DFT results

Within r2SCAN+rVV10, ClF3 adsorbed on amorphous InGaZnO4 with 6.9 OH per nm² (coverage 0.86 per nm², intact) (remark: one small patch, and a learned potential made the glass; the surface is metastable, as it has a lower form; at best metastable, as a reacted form is lower in r2SCAN+rVV10) is found to have a shortest bond from adsorbate Cl to surface O of 2.10 Å, a shortest hydrogen bond (O-H···F, from the surface's H to the acceptor) of 2.02 Å and a largest change in Cl-F bond length on adsorption of 0.170 Å.
Within r2SCAN + transition-state theory with a kT/h prefactor, an As dangling bond with mixed Al/Ga/In back bonds (one of each) near the As-terminated In$_{0.5}$Ga$_{0.5}$As(001)/Al$_{2}$O$_{3}$ interface (1.0 Å into the In0.5Ga0.5As from interface 2, the lower As-terminated (001) face of In0.5Ga0.5As against Al2O3, total charge 0, reaction: As• + H2 → As-H + H) (remark: one path at one site in one model; the released atom ends up bonded, not free; not checked against measurements) is found to have a log10 of the zero-point-corrected forward rate per second (at 125 °C) of 4.2 and a log10 of the zero-point-corrected forward rate per second (at 400 °C) of 8.0.
one Au atom on free-standing monolayer h-BN with a single B vacancy, at 6% biaxial tension (adsorption configuration, supercell of 71 atoms excluding the adatom) was studied in r2SCAN+rVV10, where its highest filled level relative to the vacuum (on the atom's side) equals -5.72 eV and its lowest empty level relative to the vacuum (on the atom's side) equals -4.31 eV.
Within r2SCAN+rVV10, one CO molecule in a-SiCN:H (39 at.% H, Si$_{36}$N$_{22}$C$_{28}$H$_{54}$) (transition state with closest guest–host pair C···H at 2.17 Å, in one cell's bottleneck centred 1.87 Å from the nearest atom of the glass without the guest) (remark: the glass is a bond-switching model; for the intact gas, which may also react with the glass; the gas only turns or shifts at the saddle) is found to have a Bader charge of the molecule of -0.05 e, a bond length in the molecule of 1.138 Å, a largest displacement of an atom of the glass of 0.64 Å and a strain energy of the glass of 0.23 eV.
a substrate-free film of 4 cation layers cut parallel to (100) from crystalline SnO$_{2}$ of the α-PbO$_{2}$ structure type (Pbcn) (pristine surface, indexed using lattice parameters 4.7, 5.7 and 5.2 Å) was studied in r2SCAN+rVV10 (remark: not checked against measurements; the k-mesh can miss a band edge), where its ionisation energy (mean of both faces) equals 8.29 eV, its electron affinity (mean of both faces) equals 6.54 eV and its calculated band gap (counting any surface states) equals 1.8 eV.
gaseous dmae (name: 2-dimethylaminoethoxyl radical) was studied in ωB97M-V//ωB97X-D3(BJ), where its O 2p share of the orbital emptied by vertical ionization equals 86 %, its H 1s share of the orbital emptied by vertical ionization equals 11 % and its root-mean-square radius of the orbital emptied by vertical ionization equals 1.2 Å.
Within RPBE//rev-vdW-DF2, SiHI(ads) → SiH(ads) + I(ads) on Si-terminated tetragonal WSi$_{2}$(112) (remark: not checked against measurements) is found to have a reaction energy (each species adsorbed separately) of -0.34 eV.
m-phase ZrO$_{2}$ (P21/c) containing scandium at 3.12% and niobium at 3.12% of all cations (unstressed, disorder represented by a single Zr$_{30}$ScNbO$_{64}$ quasirandom cell) was studied in LDA (remark: not checked against measurements), where its energy relative to the polar Pca21 phase equals -40.5 meV per formula unit.